First-principles data

r²SCAN+rVV10 gives the SiH3(NMe2)/Ru(0001) adsorption system with no coadsorbates (coverage 0.99 per nm², reacted: split into SiC2H6N (on Ru) and 3 × H (on Ru), 3 Si-H bonds opened) (remark: this method missed its lab check) a reactive adsorption energy E<sub>ads</sub> vs. gas-phase adsorbate (more negative = stronger binding) of -4.33 eV.

rev-vdW-DF2 predicts that B2H6 adsorbed on bare Ir(111) (coverage 0.98 per nm², reacted: split into B2H3 (on Ir) and 3 × H (on Ir), 4 B-H bonds opened) (remark: the same calculation in r2SCAN+rVV10 missed its lab check) has a reactive adsorption energy E<sub>ads</sub> vs. gas-phase adsorbate (more negative = stronger binding) of -2.78 eV.

rev-vdW-DF2//r²SCAN+rVV10 gives clean monoclinic ZrO<sub>2</sub>(-111) substrate after Si<sub>2</sub>Cl<sub>6</sub> adsorption (coverage 0.75 per nm², reacted: split into Si2Cl4 (on O and Zr) and 2 × Cl (on Zr), 2 Si-Cl bonds opened) (remark: not checked against measurements; other products may be lower) a reactive adsorption energy E<sub>ads</sub> vs. gas-phase adsorbate (more negative = stronger binding) of -3.62 eV.

RPBE-D3//r²SCAN+rVV10 predicts that acetylacetone (enol) adsorbed on β-Si3N4(0001) with 6.0 NH2 and 6.0 NH per nm² (coverage 0.67 per nm², reacted: split into C5H7O2 (unbound) and H (on N), 1 O-H bond opened) (remark: not checked against measurements; other products may be lower) has a reactive adsorption energy E<sub>ads</sub> vs. gas-phase adsorbate (more negative = stronger binding) of -0.62 eV.

rev-vdW-DF2 gives trimethylaluminium on clean Mo(110) (coverage 0.89 per nm², reacted: split into AlC2H6 (on Mo) and CH3 (on Mo), 1 Al-C bond opened) (remark: the same calculation in r2SCAN+rVV10 missed its lab check; counts from the monomer, though the vapour can be largely dimers; other products may be lower) a reactive adsorption energy E<sub>ads</sub> vs. gas-phase adsorbate (more negative = stronger binding) of -2.35 eV.

ωB97M-V//r²SCAN+rVV10 gives CF<sub>3</sub> adsorbed on H-terminated Si(100)-(2×1) with one H per dimer atom (coverage 0.85 per nm², reacted: split into CF2 (on Si) and F (on Si), 1 C-F bond opened) (remark: not checked against measurements; other products may be lower) a reactive adsorption energy E<sub>ads</sub> vs. gas-phase adsorbate (more negative = stronger binding) of -1.81 eV.

ωB97M-V//r²SCAN+rVV10 predicts that SiF<sub>4</sub>(ads) on dehydrated amorphous SiO<sub>2</sub>, 1.4 free OH per 100 Å², strained Si exposed (coverage 0.69 per nm², reacted: split into SiF3 (on O) and F (on Si), 1 Si-F bond opened) (remark: the same calculation in r2SCAN+rVV10 missed its lab check; one small patch, and a learned potential made the glass; the surface is metastable, as it has a lower form; other products may be lower) has a reactive adsorption energy E<sub>ads</sub> vs. gas-phase adsorbate (more negative = stronger binding) of -3.32 eV.

HSE06-D3//r²SCAN+rVV10 gives SiHMe3 adsorbed on bare β-Ga2O3(010) (coverage 0.73 per nm², reacted: split into SiC3H9 (on O) and H (on Ga), 1 Si-H bond opened) (remark: not checked against measurements; the surface is metastable, as it has a lower form; other products may be lower) a reactive adsorption energy E<sub>ads</sub> vs. gas-phase adsorbate (more negative = stronger binding) of -3.15 eV.

vdW-DF2 gives trimethylindium on clean Cu(111) (coverage 1.14 per nm², reacted: split into InCH3 (on Cu) and 2 × CH3 (on Cu), 2 In-C bonds opened) (remark: the same calculation in r2SCAN+rVV10 missed its lab check; other products may be lower) a reactive adsorption energy E<sub>ads</sub> vs. gas-phase adsorbate (more negative = stronger binding) of -0.50 eV.

r²SCAN+rVV10 gives HfCl<sub>4</sub> on the bare niobium (110) surface (coverage 0.81 per nm², reacted: split into HfCl2 (on Nb) and 2 × Cl (on Nb), 2 Hf-Cl bonds opened) (remark: this method missed its lab check; other products may be lower) a reactive adsorption energy E<sub>ads</sub> vs. gas-phase adsorbate (more negative = stronger binding) of -3.59 eV.

rev-vdW-DF2//r²SCAN+rVV10 gives F<sub>2</sub> on fluorinated wurtzite ZnO(10-10) with 11.9 F/nm² (coverage 0.75 per nm², reacted: split into 2 × F (on Zn), 1 F-F bond opened) (remark: not checked against measurements; the surface is metastable, as it has a lower form; other products may be lower) a reactive adsorption energy E<sub>ads</sub> vs. gas-phase adsorbate (more negative = stronger binding) of -3.02 eV.

r²SCAN+rVV10 gives H<sub>2</sub>S on clean diamond(100) with an (2×1) reconstruction of unbuckled dimers (coverage 0.99 per nm², reacted: split into SH (on C) and H (on C), 1 S-H bond opened) (remark: this method missed its lab check; other products may be lower) a reactive adsorption energy E<sub>ads</sub> vs. gas-phase adsorbate (more negative = stronger binding) of -3.10 eV.